First-principles data

- initially bare monoclinic HfO2(-111), after adsorbing 5.3 HBr per nm², 1.31 nm² cell: r2SCAN+rVV10 (remark: a rebuilt layer, which a real surface needn't reach; from a provisional projection) mean Br-Hf ICOHP for added Br bonded to 1 Hf -3.31 eV, mean BO(Br–Hf) by ICOBI, added Br bonded to 1 Hf 0.58